DFT results

At the r2SCAN+rVV10 level, adsorbed C2H6 on a fluorinated monoclinic HfO2 (-111) surface carrying 18.3 F atoms per nm² (undissociated, 0.76 molecules/nm²) (remark: the surface is metastable, as it has a lower form) shows a minimum nonbonded H(ads)···Hf(surf) distance of 2.96 Å, a maximum change in C–H bond length upon adsorption of 0.006 Å and a largest C-C bond length change, adsorbed minus free molecule of -0.001 Å.